First-principles data

Within r2SCAN, BaMg₃In₂ (#12) is found to have a reflectance (450 nm) of 63 %, a reflectance (550 nm) of 57 %, a reflectance (633 nm) of 59 % and a reflectance (650 nm) of 59 %.
Within r2SCAN, Hf4BiSbP2 (P-6m2) is found to have a reflectance (450 nm) of 43 %, a reflectance (550 nm) of 42 %, a reflectance (633 nm) of 46 % and a reflectance (650 nm) of 47 %.
Sr₂Au₄In₃Sn (#115) was studied in r2SCAN, where its reflectance (450 nm) equals 59 %, its reflectance (550 nm) equals 68 %, its reflectance (633 nm) equals 72 % and its reflectance (650 nm) equals 72 %.
Sc₃TaIr₄ (#139) was studied in r2SCAN, where its reflectance (450 nm) equals 39 %, its reflectance (550 nm) equals 42 %, its reflectance (633 nm) equals 51 % and its reflectance (650 nm) equals 53 %.